Task: estimate the r2SCAN result for Nb5Si3 (P63/mcm) (species: N2).
Answer: negative of the reaction energy for N₂ uptake 3.66 eV per molecule and N₂ mass uptake (step 1) 23 %